formula & case & method & mean bond length from Zr to the ligand's phenolic O [Å] & mean bond length from Zr to the ligand's ring N [Å] & mean bond length from Zr to hydroxide [Å] & mean bond length from Zr to water [Å] & number of hydrogen bonds donated to the outer waters & number of hydrogen bonds accepted from the outer waters \\
\hline
[Zr(C$_9$H$_6$NO)(OH)$_3$(H$_2$O)](aq) & octahedral, singlet, ligand bound by 1 phenolic O and 1 ring N; ligand, in any protonation state: 8-hydroxyquinolinate & B3LYP-D4/C-PCM with 12 explicit outer waters & 2.174 & 2.389 & 2.019 & 2.276 & 5 & 6 \\